First-principles data

Pt2Nb2S4TeSe3 (space group P1, No. 1) | GAM (remark: doubtful: it includes the strain energy of another functional's geometry) | ΔH_mix relative to NbPtS2Se2 (Cm) and NbPtS2Te2 (Cm) -4.070 meV atom⁻¹